Task: estimate the DFT-PBE result for tetragonal YScN2 (100) in P4/nmm (film thickness 6.7 Å).
Answer: CBM depth below vacuum 2.10 eV

Q: What does DFT-PBE give for trigonal Ga2AlP3 (11-20) in P3m1 (film thickness 5.8 Å)?
A: The CBM depth below vacuum is 4.99 eV.

Task: estimate the DFT-PBE result for a nanosheet of rhombohedral WSTe in R3m (2-layer-thick film) (remark: doubtful).
Answer: CBM depth below vacuum 3.02 eV

Task: estimate the HSE06@PBE result for orthorhombic GaAl2As3 (100) in Imm2 (film thickness 6.1 Å).
Answer: CBM depth below vacuum 4.70 eV

Q: What does PBE+D3 give for a sheet of Ga2TeSe in P-3m1 (3 layers) (remark: doubtful)?
A: The CBM depth below vacuum is 3.80 eV.

Q: What does AM05 give for a nanosheet of ZrNCl?
A: The CBM depth below vacuum is 4.76 eV.

Task: estimate the DFT-PBEsol result for a nanosheet of NbSeSI2.
Answer: CBM depth below vacuum 3.81 eV

Q: What does revTPSS give for rhombohedral Al2PAs (11-20) in R3m (film thickness 17.7 Å)?
A: The CBM depth below vacuum is 4.54 eV.